Calculated properties

Bi4 Cd1 Ga4 Te1 (#160) by r2SCAN → formation energy per atom -0.11 eV per atom
Mg3Au2Zn (Cmmm) by PET-OMat-S (machine-learned potential) → lowest q = 0 optical phonon frequency ν_opt (minus sign if imaginary) 10.94 1/cm